First-principles data

Compound & Space group & System & Functional & Remark & Result \\
\hline
Hf2ZrGaN & Cmcm & interstitial He & DFT (r2SCAN) & in a cell of 20 atoms & binding energy of one added He atom -2.92 eV; volume that one added He atom takes up 4.5 Å³ \\
Ta$_5$Re$_3$ & P4/mmm & compare: elements & RPBE & - & volume in RPBE 17.08 Å³ per atom; formation energy in RPBE -0.372 eV per atom \\
Ta$_3$V$_7$Si$_6$ (11$\bar{2}$2) surface & P$\bar{6}$2m & - & DFT (r2SCAN) & - & surface energy 2.46 J/m² \\
Cu2HgSnTe2S2 & P1 & elements: metals & r2SCAN+rVV10 & - & energy of the cheapest swap of two unlike atoms 0.13 eV \\